According to PBEsol, Ge₆SSe₃Te₂ (P3m1, #156) has a ΔE_f of -0.20 eV/atom.

At the optPBE-vdW level, Fe6Si (R-3m) (spins ferromagnetic) shows a ΔE_f of -0.15 eV/atom.